Calculations on TiF (titanium monofluoride) (space group R-3m, No. 166) (P = 6 GPa) with r2SCAN+D3(BJ)-ATM yield a density of states within about 0.2 eV of the Fermi energy of 0.305 states/eV per atom and an average Fermi velocity of 1.686 10⁵ m/s.
Calculations on Sc<sub>4</sub>CS<sub>2</sub> (space group Cmmm, No. 65) (fixed Y<sub>4</sub>CS<sub>2</sub> cell) with optB88-vdW yield a density of states within about 0.2 eV of the Fermi energy of 0.826 states/eV per atom.